Computed values

* Fe4PdPt3 (No. 139): r2SCAN meta-GGA N(E) within ~0.2 eV of EF 0.593 states/eV per atom, spin polarisation of the electronic states near the Fermi level -58.87 %, highest spin magnetic moment among all atomic sites 3.288 μB
* Mn2BiS (No. 12): optB88-vdW calculated bandgap energy 0.00 eV